crystal & system & theory & remark & result \\
\hline
C diffusion along the coincidence interface of Ru(0001) with N-terminated TiN(111) & 16:13 supercell match, relative rotation 13.9°, with the strain (0.3% and 0.3%) applied to TiN & r²SCAN & this method missed its lab check; an idealized interface & energy of C in the substitutional position above its ground-state configuration there 0.09 eV; energy of C in the interstitial position above its ground-state configuration there 0.00 eV \\
baddeleyite-type HfO$_{2}$ & defect pair of a sulfur atom occupying an oxygen lattice site and a zirconium atom occupying a hafnium lattice site, charge +1, spin 1/2, on the O site with 3 Hf at a mean 2.08 Å, about C1 symmetry, nucleus: O with 1 Zr at 2.06 Å and 2 Hf at 2.10 to 2.15 Å, 3.0 Å from the atom with the most spin & DD-PBE0 on HSE06 geometries & this charge is never the stable one & isotropic hyperfine parameter a for ¹⁷O -5.91 MHz; ¹⁷O anisotropic HFCC A$_{aniso}$ (A∥ = A$_{iso}$ + 2A_aniso) -3.87 MHz; ¹⁷O quadrupole coupling constant 1.71 MHz; net spin within the atom's Voronoi cell 0.026 electrons \\
the reaction CNC(CH3)NC* + O* → CNC(CH2)NC* + OH* on Ni(111) & - & rev-vdW-DF2 & - & breaking C-H bond distance at the TS 1.49 angstrom; H···O distance in the TS geometry (bond making) 1.20 angstrom; ν‡ (magnitude of the imaginary frequency, fixed slab) 1333 cm^-1; q$_{Bader}$(ads) at the TS -1.43 e; ΔE$_{ZPE}$‡ for the forward reaction -0.16 eV \\
H-terminated Si$_{0.5}$Ge$_{0.5}$(100)-(2×1), one H per dimer atom, with added O at 13.1 nm⁻² & recoil ejection of SiO2(OH)2 from the surface, kick along the outward normal to the group SiO2(OH)2 as a whole with ligands that it shared with its neighbours, which has 1 O-Ge and 1 O-Si bonds to the surface and whose Si lies 1.80 Å below the highest atom, 1.22 nm² cell at 0 K, one trajectory after a recoil of 12.43 eV, the departing fragment being the kicked atoms with any ligands that hung on them, less any that have broken away & r2SCAN molecular dynamics & may be off, as the trajectory didn't conserve energy well & surface-ward force on the departing fragment at 184.32 fs 0.11 eV/Å \\
bare cubic TaN(100), distorted & surface Ta atom (bonded to 5 N and H, and to C of the adsorbate; 0.7 Å below the adsorbate-free surface's top heavy atom; one of 2 alike) beside intact adsorbed InMe3, coverage 0.65 per nm² & PBEsol ΔSCF on r2SCAN+rVV10 geometries & its lab check passed, but had no case like this; the thin slab distorts; the surface is metastable, as it has a lower form; the slab is probably too thin, so it may be 0.4 eV off; its calibration, in a metal, may not carry over; at best metastable, as a reacted form is lower & Ta 4f7/2 BE (vs. E$_{F}$, one-point calibration to experiment) 23.82 eV \\
monoclinic ZrO$_{2}$ & carbon interstitial defect, total magnetization (μB): 1 for q = -3, 0 for q = -4, metastable minimum for q = -3 & DD-r2SCAN + one-dimensional multiphonon theory with HSE06 coupling & one charge is never the lowest (negative U); the same atoms are lower as another defect; the repulsion is overstated; depends on where the coupling is taken; such values missed their lab check badly, and real capture can be far faster & direct multiphonon electron capture cross-section at 300 K, charge state -3 2e-21 cm² \\
bare Ru(0001) surface & C atom (bonded to H, 2 C and Hf; one of 5 alike) of intact adsorbed HfCp2Cl2, adsorbate coverage of 0.99 per nm² & r2SCAN ΔSCF on r2SCAN+rVV10 geometries & not checked against measurements; partly dissociated, with a bond stretched by over 18% & core-level C 1s binding-energy shift (relative to C bonded to H, 2 C and Hf in gaseous HfCp2Cl2, after adding the adsorbate-free surface's work function) -1.04 eV; initial-state part of the C 1s shift (relative to C bonded to H, 2 C and Hf in gaseous HfCp2Cl2, after adding the adsorbate-free surface's work function) 0.92 eV; final-state (screening) part of the C 1s shift (relative to C bonded to H, 2 C and Hf in gaseous HfCp2Cl2, after adding the adsorbate-free surface's work function) -1.96 eV \\
reaction Ni(CH2CHCH2)(Cp)* + H* → Ni(Cp)* + CH3CHCH2* on Al/Ni-terminated NiAl(110) precovered with 10.7 H per nm² & 0.94 nm² surface supercell & rev-vdW-DF2 & this method missed its lab check on clean surfaces' barriers; the path may rise further; only an estimate, as no saddle converged & activation energy E$_{a}$ (reference: reactants adsorbed separately) 0.28 eV \\